Simulation summary

| compound | system | theory | remark | result |
|---|---|---|---|---|
| V_O with 2 added F near the a-Al2O3/a-InGaZnO4 interface | 6.6 Å into the amorphous InGaZnO4 from interface 2 | HISS | one site in one model; includes a wider rearrangement of the stack; not checked against measurements | binding energy of 2 F relative to free atoms (positive = bound), in charge state 0 before and after 9.08 eV; E_bind(2 F) referenced to free atoms, positive for binding, at EF = EC of a-InGaZnO4 9.08 eV |
| V_O with 2 added F near the a-SiO2/a-InGaZnO4 interface | 1.6 Å into the amorphous SiO2 from interface 1 | hybrid DFT (HSE06) | one site in one model; not checked against measurements | binding energy of 2 F relative to free atoms (positive = bound), in charge state 0 before and after 9.98 eV; passivation energy gain relative to 2 free F atoms (positive = bound), for the Fermi level at EV in a-InGaZnO4 3.65 eV; E_bind(2 F) referenced to free atoms, positive for binding, at EF = midgap of a-InGaZnO4 6.27 eV; E_bind(2 F) referenced to free atoms, positive for binding, at EF = EC of a-InGaZnO4 8.89 eV |